Simulation summary

At the DFT-r2SCAN level, ZnAlPS (space group R3m) shows an E_above_hull of 0.0 meV per atom, an energy of cohesion of 3.72 eV per atom and a mass per unit volume of 3.22 g cm⁻³.
At the DFT-r2SCAN level, Sr2NiRh3Ga4 (space group P-4m2, tetragonal) shows a mean atoms-in-molecules (AIM) charge on Sr of 1.39 e, a mean atoms-in-molecules (AIM) charge on Ni of -0.36 e, a mean atoms-in-molecules (AIM) charge on Rh of -1.04 e and a mean atoms-in-molecules (AIM) charge on Ga of 0.18 e.
According to DFT-r2SCAN, the 99Ru Mössbauer parameters of Sr8La3Ru3O21 (space group P1, triclinic) has an average isomer shift relative to Ru metal of 0.21 mm/s.
According to r2SCAN shifted to the HSE06 gap, CsRbZrF6 (space group P-31c, trigonal) has a long-wavelength index of refraction of 1.41, a high-frequency dielectric constant of 1.99, a RI at 589 nm of 1.42, a birefringence in the long-wavelength limit of 0.013, an optical birefringence at 589 nm of 0.013 and an Abbe coefficient of 80.
At the DFT-r2SCAN level, Rh3Pt5 (space group Cmmm, orthorhombic) shows a Rh 4d orbital occupancy per atom of 8.2, an occupied Rh 4d band centre relative to EF of -2.74 eV, a Pt 5d orbital occupancy per atom of 8.9 and an occupied Pt 5d band centre relative to EF of -3.69 eV.
At the r2SCAN+U level, ZnMnF5 (space group P21/c, monoclinic) shows a heat of formation of -2.67 eV per atom.
At the r2SCAN+rVV10 level, RbHoSe4 (space group P4/nbm) shows a conduction-band effective mass of 0.50 m_e.
At the r2SCAN with spin–orbit coupling level, TaMnRh2 (space group I4/mmm, tetragonal) shows an anisotropy constant K of -0.22 MJ/m³ and a magnetocrystalline anisotropy energy of -0.082 meV per magnetic atom.